First-principles data

Compound	Symmetry	Functional	Remark	Result
Rb2PbI4	C2/m	r²SCAN	-	minimum optical phonon frequency ω_min at the Γ point (imaginary modes negative) 31.58 cm-1
LiFeI4	I-4	HSE06	not the ground state	maximum spin magnetic moment on a single atom 3.951 μ_B